First-principles data

gaseous Co(CO)(NO)(N2), name: carbonyl(dinitrogen)(nitrosyl)cobalt by ωB97M-V//ωB97X-D3(BJ) (remark: spin-contaminated) -> ΔE for anion relaxation from the neutral equilibrium structure -0.35 eV